barium iron niobate (P4/mmm, #123), P4/mmm-ordered, unlike-pair fraction 67% by RPBE -> volume 14 Å³ per atom
HfSnTe2Se2 (C2), -0.75% uniaxial deformation along [100] by PBE (remark: doubtful) -> hole mass (harmonic mean over directions) 0.715 m_e
TiVO<sub>4</sub> (P-42<sub>1</sub>m, #113), (100)-plane biaxial strain: +3%, cell clamped out of plane by PBEsol -> theoretical band gap 0.0 eV
MnCoSeTe (P3m1, #156), +0.5% [0001] uniaxial strain by PBEsol -> density of states within about 0.2 eV of the Fermi level 0.821 states/eV per atom, mean Fermi velocity 3.063 10⁵ m/s, spin polarisation near the Fermi level -8.56 %, largest spin moment on one atom 3.330 μB, energy relative to the unstrained cell 0.067 meV/atom, uniaxial stress, positive in tension 0.339 GPa
Cu<sub>2</sub>GaScO<sub>4</sub> (P-3m1, #164), same cell size and shape as Cu<sub>2</sub>GaAlO<sub>4</sub> by PBEsol -> theoretical band gap 1.5 eV
NbMo<sub>3</sub>N<sub>4</sub> (C2/m, #12), biaxial ε<sub>∥</sub> = +1%, (010) plane by PBE -> density of states within about 0.4 eV of the Fermi level 0.455 states/eV per atom, energy relative to the unstrained cell 4.365 meV/atom, mean in-plane stress, positive in tension 6.784 GPa
LaYNb<sub>2</sub>O<sub>8</sub> (P2, #3), biaxial ε<sub>∥</sub> = -0.75%, (100) plane by PBEsol -> volume 13 Å³ per atom
Cd2MnWO6 (Fm-3m) by r2SCAN -> net moment 0.0 μB per atom